Computed values

At the ωB97M-V with measured sublimation enthalpies level, the reaction Rh(hfac)(CO)2(g) + 1/2 Al(CH3)3(g) → Rh(s) + 1/2 Al(hfac)(CH3)2(g) + 1/2 Hhfac(g) + 1/4 C2H4(g) + 2 CO(g) (Hhfac: hexafluoroacetylacetone (enol), hfac: hexafluoroacetylacetonate) (remark: this method missed its lab check) shows a reaction enthalpy at 298 K of -0.68 eV.
According to ωB97M-V without VV10//ωB97X-D3(BJ), gaseous GeH2(NMe2) (name: (dimethylamido)dihydridogermanium) has a dipole moment of 1.22 D.
At the r2SCAN-D4//ωB97X-D3(BJ) level, the HfH₂ + Cl channel of gas-phase HfH₂Cl dissociation (remark: not checked against measurements) shows a bond dissociation energy at 0 K of 5.55 eV.
According to ωB97M-V//ωB97X-D3(BJ), the gas-phase dissociation 4-MeOC6H4NH2⁺ → C6H6N⁺ (SMILES Nc1cc[c]cc1) + OCH3 (parent molecule: 4-methoxyaniline) (remark: not checked against measurements) has a dissociation energy at 0 K of 4.90 eV.
According to rev-vdW-DF2, the conversion of Ta(NH₂)I* + H* to Ta(NH₂)* + HI* on the N termination of ε-TaN(101̄1) (remark: this method puts whole depositions too far uphill) has a reaction energy (each species adsorbed separately) of 2.52 eV.
At the scalar-relativistic MP2 level, an isolated neutral Al–Te atom pair (lowest state found, impact parameter b = 0, vs. Ecm) (remark: not checked against measurements) shows a distance of closest approach (at 3000 eV) of 0.3667 Å.
At the harmonic transition-state theory on r2SCAN+rVV10//rev-vdW-DF2 level, scission of RhCl₂* into RhCl* and Cl* on Si-terminated MnP-type RhSi(011) (cell axes ordered b < a < c) (remark: the same calculation in rev-vdW-DF2 missed its lab check on barriers; no saddle was found on the path) shows a log10 of the backward rate constant in s⁻¹ (300 °C, per site at unit coverages) of 8.9.
At the RPBE on r2SCAN geometries level, Si migration by the vacancy mechanism in TaC in Fm-3m (on Ta's site, paired with a vacancy of Ta) (remark: not checked against measurements) shows a solute-vacancy binding energy (positive if they attract) of 0.10 eV.
At the r2SCAN with HSE06 band edges level, a lithium substitutional on silicon in beta-Si₃N₄ in P6₃/m (under the most favourable growth conditions for the dopant, Δμ_Li = -1.6 eV and Δμ_Si = -1.6 eV relative to the elemental phases) (remark: not checked against measurements) shows a formation energy with Fermi level at valence band top (charge +3) of 6.67 eV, a formation energy with Fermi level at valence band top (charge +2) of 7.78 eV, a formation energy with Fermi level at valence band top (charge +1) of 8.12 eV, a formation energy with Fermi level at valence band top (charge 0) of 7.38 eV, a formation energy with Fermi level at valence band top (charge -1) of 8.38 eV and a formation energy with Fermi level at valence band top (charge -2) of 10.09 eV.
At the optB88-vdW//rev-vdW-DF2 level, surface decomposition of CH₃CH₂C* to CH₃CHC* + H* on the Al termination of Al₃Ta(110) (remark: the same calculation in rev-vdW-DF2 missed its lab check) shows an activation barrier from the adsorbed reactant of 1.12 eV.
At the PBE0-D3(BJ) level, gaseous BiEt2 shows a Bi-C distance (centre to ligand) of 2.269 Å, an intrinsic atomic orbital charge on the central Bi of 0.41 e and a Bader charge on the central Bi of 0.58 e.
According to DD-RSH-CAM, a cadmium substitutional on indium in cubic InAs in F4̄3m (remark: this method missed its lab check) has a highest stable charge of 0.00 e and a lowest stable charge of -1 e.
At the LAK on r2SCAN geometries level, a Ga atom (bonded to 4 O; 3.52 Å from the defect) at interstitial H (charge -1; as H on metal; nearest metals Zn at 1.7 Å, In at 2.0 Å, Ga at 2.4 Å, Zn at 3.0 Å and Ga at 3.1 Å) in amorphous InGaZnO4 (cooled at 3 K/ps) (remark: such values missed their lab check; a learned potential made the glass; usually not the lowest form at this charge) shows a quadrupole coupling C_Q of ⁷¹Ga of 15.8 MHz.
According to rev-vdW-DF2, the reaction Ru(cymene)(chd)* + O* → Ru(cyclo[C(CH(CH2)(CH3))CHCHC(CH3)CHCH])(chd)* + OH* on Ru(10-15) precovered with 5.9 O per nm² (1.69 nm² cell, chd: 1,3-cyclohexadiene, cymene: p-cymene) (remark: the layer rearranges into a higher form than its reference, and a lower one may exist; the search may have missed a lower arrangement of the layer) has a C-H distance in the transition state (breaking bond) of 1.46 Å, a H-O distance in the transition state (forming bond) of 1.29 Å, a magnitude of the transition state's imaginary frequency (rigid slab) of 1494 cm-1, a net Bader charge on the adsorbate in the transition state of -0.93 e and a zero-point correction to the forward barrier of -0.11 eV.
At the RPBE level, a 5-atom Pt cluster on Ti(0001) (lowest form found, unreacted with the surface) (remark: the same calculation in r2SCAN+rVV10 missed its lab check; the slab's magnetism may be an artefact) shows a binding energy per atom against isolated adatoms (positive if bound) of -0.09 eV, an energy per atom relative to the bulk metal of -1.65 eV, a binding energy per atom against free atoms (positive if bound) of 6.48 eV and an energy to split into adsorbed clusters of 3 and 2 atoms of -0.20 eV.
According to HSE06-D3(BJ)//r2SCAN+rVV10, the reaction BCl* → B* + Cl* (decomposition of an adsorbed fragment; the group's Cl moves to a surface Ge atom that is three or more bonds from its site) bridging neighbouring atoms of two dimers in one row (Ge and Ge) on Ge monolayer on Si(001)-(2×1), bare except at the reaction site (2.36 nm² surface cell) (remark: not checked against measurements; the surface rearranged as it relaxed) has a reaction energy of 1.06 eV and a reaction energy (to the product, at the best site found) of 0.80 eV.
According to scalar-relativistic LDA, an isolated neutral N–Sc atom pair (lowest state found, impact parameter b = 0, vs. Ecm) (remark: not checked against measurements; the basis may hold a barely bound electron too tightly) has a distance of closest approach (at 300 eV) of 0.541 Å.
According to r2SCAN+rVV10, the reaction O-H* + HfI4 → O-HfI3* + HI on amorphous HfO2 with 6.7 OH per nm² (1.19 nm² cell) (remark: one patch of a glass that a learned potential made) has a length of the new Hf-O bond in the product of 1.85 Å.
At the DD-RSH-CAM level, Hf on Be's site in wurtzite BeO in P63mc shows a zero phonon line (hole capture at charge +1) of 7.04 eV, a relaxation energy (hole capture at charge +1) of 1.24 eV, a mean phonon energy (hole capture at charge +1) of 105 meV, a lower bound on the Huang Rhys factor (hole capture at charge +1) of 11.8, a classical barrier to nonradiative capture (hole capture at charge +1) of 6.78 eV and an emission peak if radiative (hole capture at charge +1) of 5.80 eV.
At the a collision-limit estimate on ωB97M(2)//PBE0-D3(BJ) level, the gas-phase reaction Ni(allyl)(hfac) → Ni(hfac) + allyl (hfac: hexafluoroacetylacetonato) (remark: not checked against measurements; far from the other functionals) shows a log10 of an upper bound on the high-pressure rate constant in s⁻¹ (200 °C) of -16.1, a log10 of an upper bound on the high-pressure rate constant in s⁻¹ (300 °C) of -9.8 and a log10 of an upper bound on the high-pressure rate constant in s⁻¹ (400 °C) of -5.4.
According to r²SCAN, an O atom (bonded to 3 In and 1 Zn; 2.77 Å from the defect) at interstitial H (charge -1; as H on metal; nearest metals Zn at 1.6 Å, In at 2.0 Å, In at 3.3 Å, Ga at 3.4 Å and In at 3.6 Å) in non-crystalline In–Ga–Zn oxide with [In]:[Ga]:[Zn] = 2:2:1 (remark: not checked against measurements; a learned potential made the glass; usually not the lowest form at this charge; includes a lasting rearrangement of the glass; without the cell's charged background, about 0.2 eV higher per unit of positive charge; with the core hole its sign may differ) has an initial-state O 1s binding-energy shift (relative to its element's mean in the defect-free film) of -0.15 eV and an initial-state O 1s binding-energy shift (relative to the same atom without the defect) of -0.15 eV.
According to LAK on r2SCAN geometries, an O atom (bonded to 2 In and 2 Ga; 3.31 Å from the defect) at interstitial H (charge -1; as a hydroxyl; nearest metals Ga at 2.3 Å, Ga at 2.5 Å, In at 2.7 Å, Ga at 2.9 Å and In at 3.1 Å) in amorphous In-Ga oxide (In:Ga = 1:2) (remark: such values missed their lab check; a learned potential made the glass; metals trap two of the electrons, and in HSE06 such forms are almost never as stable as charge +1) has a quadrupole coupling C_Q of ¹⁷O of -2.92 MHz.
At the r2SCAN+rVV10 level, Ce-substituted Hf₀.₅Zr₀.₅O₂ (monoclinic, P21/c) with a Ce cation fraction of 6.25% (in-plane cell vectors of the polar phase's (111) plane scaled by +1% biaxial strain, own orientation of lowest energy, one special quasi-random Hf₁₅Zr₁₅Ce₂O₆₄ cell) (remark: not checked against measurements) shows an energy relative to the polar Pca21 film of 30.2 meV per formula unit.
According to optB88-vdW//r2SCAN+rVV10, the reaction HfCp(OMe)3 → HfC8H12O3* + H* + H* (in which further bonds part too; HfCp(OMe)3 = (cyclopentadienyl)trimethoxohafnium) on clean (110) surface of tungsten (1.13 nm² supercell) (remark: not checked against measurements; other bonds change too) has a reaction energy (from the separated reactants to the adsorbed products) of -5.14 eV.
At the scalar-relativistic Hartree-Fock level, an isolated neutral Ti–Sr atom pair (ΔE = E_pair − ΣE_atom, lowest electronic state identified) (remark: not checked against measurements) shows an interaction energy (1.2 Å apart) of 62.60 eV, an interaction energy (1.3 Å apart) of 43.73 eV, an interaction energy (1.4 Å apart) of 31.06 eV, an interaction energy (1.5 Å apart) of 22.15 eV, an interaction energy (1.6 Å apart) of 15.98 eV and an interaction energy (1.8 Å apart) of 8.845 eV.
According to r2SCAN+rVV10, the reaction WF6 → WF5* + F* (dissociative adsorption) on clean wurtzite ZnO(101̄0) surface (1.34 nm² surface cell) has a zero-point correction to the activation barrier (from the adsorbed state) of -0.02 eV, a zero-point correction to the transition-state energy (relative to the separated reactants) of 0.00 eV, a zero-point correction to the adsorption energy before reaction of 0.02 eV and a zero-point correction to the reaction energy (from the separated reactants to the product) of 0.00 eV.
At the HSE06 on r2SCAN geometries level, Ti_Si at a 30° Si-core Shockley partial on the (0001) basal plane of SiC in P6₃mc (4H polytype, Burgers vector 1/3⟨1-100⟩, line along ⟨11-20⟩, glide plane (0001), core structure: glide set, with its core atoms paired along the line, one defect per 12.3 Å of line) (remark: the same calculation in r2SCAN missed its lab check in Si) shows a binding energy to the dislocation (positive if they attract, Fermi level 0.72 eV above the valence band) of 0.76 eV and a binding energy to the dislocation (positive if they attract, Fermi level 2.96 eV above the valence band) of 1.03 eV.
At the ωB97X-D3(BJ) level, an intermediate of the gas-phase oxidative addition Ru(PhEt) + H2 → RuH2(PhEt) (triplet, with both the old and the new bonds; PhEt: ethylbenzene) shows a total Hirshfeld charge on the first reactant's atoms of 0.03 e and a net spin population on the first reactant's atoms of 1.90.
At the HSE06 on r2SCAN geometries level, a Ga atom (neighbours O at 1.83, 1.86, 1.87 and 1.97 Å; nearest metal Zn at 2.99 Å; 4.58 Å from the defect) at an O vacancy (charge +1; the missing O was bonded to 1 Ga and 2 Zn; nearest metals Ga at 1.8 Å, Zn at 1.8 Å, Zn at 1.8 Å, Zn at 3.1 Å and Zn at 3.4 Å) in amorphous Ga-Zn oxide (Ga:Zn = 1:5) (remark: not checked against measurements; a learned potential made the glass; this method's Ga and In couplings were 30 to 70% too small in two measured radicals; the isotropic part lacks core polarization; this form is never the stable one in HSE06) shows an isotropic ⁶⁹Ga hyperfine coupling of 92.0 MHz, a principal ⁶⁹Ga hyperfine value (smallest in size) of 88.0 MHz, a principal ⁶⁹Ga hyperfine value (middle in size) of 88.0 MHz and a principal ⁶⁹Ga hyperfine value (largest in size) of 100 MHz.
According to r²SCAN, an O atom (of a hydroxyl; neighbours In at 2.20 Å (which has 5 O), In at 2.26 Å (5 O), In at 2.36 Å (4 O); H at 0.972 Å; 0.97 Å from the defect) at an O vacancy holding two H (charge +2; as one H on metal and a hydroxyl; the missing O was bonded to 2 In and 2 Zn; nearest metals In at 2.0 Å, Zn at 2.2 Å, In at 2.4 Å, Zn at 2.7 Å and Zn at 3.1 Å) in non-crystalline In–Ga–Zn oxide with [In]:[Ga]:[Zn] = 3:1:1 (remark: not checked against measurements; a learned potential made the glass; without the cell's charged background, about 0.2 eV higher per unit of positive charge; with the core hole its sign may differ) has an initial-state O 1s binding-energy shift (relative to its element's mean in the defect-free film) of 1.31 eV and an initial-state O 1s binding-energy shift (relative to the same atom without the defect) of 1.73 eV.
At the PBEsol ΔSCF on r2SCAN+rVV10 geometries level, a Si atom (in SiH; bonded to H, and to 3 Mo of the surface) of reacted SiH2Cl2 (split into SiH2 (on Mo) and 2 × Cl (on Mo)) on bare Mo(110) (coverage 0.89 per nm²) (remark: its lab check passed, but had no case like this; other products may be lower) shows a core-level Si 2p3/2 binding energy (from the Fermi level, calibrated to one measured line) of 99.17 eV.
At the HSE06 (relaxed in HSE06) level, interstitial chlorine in amorphous indium gallium oxide (In:Ga = 3:1) (at a site where it rests at charge -1 as a chloride ion, with Cl bonded to In at 2.54 Å, In at 2.60 Å, Ga at 2.61 Å, In at 2.91 Å, In at 2.96 Å, Fermi level at the conduction band minimum, against ½Cl2) (remark: a learned potential made the glass; not checked against measurements; one site in one model) shows a formation energy (charge -1) of 0.05 eV.